Al₇As₄Sb₃ (space group R3m) by HISS → electron effective mass m* 0.33 m_0
Cs₂KInI₄ (space group P2/m) by GGA-PBEsol → electron effective mass m* 0.51 m_0
ordered Ge₀.₅Si₀.₅SSe (space group C2) by r²SCAN → electron effective mass m* 0.75 m_0
AgHg₂AlSe₃S (space group Cm) by r2SCAN+rVV10 → electron effective mass m* 0.08 m_0
BaPbSe₂ (space group R3̄m) by optB88-vdW → electron effective mass m* 0.23 m_0
Sc₂PbSnO₆ (space group R3̄) by TM → electron effective mass m* 0.86 m_0
RbGeP (space group R3m) by LDA → electron effective mass m* 0.32 m_0
Ba₄Tl₃InAs₄ (space group Cm) by GGA-PBEsol (remark: doubtful) → electron effective mass m* 0.71 m_0
AuVO3 (space group R-3) by r2SCAN+rVV10 → electron effective mass m* 2.70 m_0
CaInO₆I (space group P312) by GGA-PBEsol → electron effective mass m* 0.47 m_0
RbIrSe2 (space group R-3m) by BLYP → electron effective mass m* 0.34 m_0
Mg2Cd4SeS3Te2 (space group P1) by r²SCAN → electron effective mass m* 0.17 m_0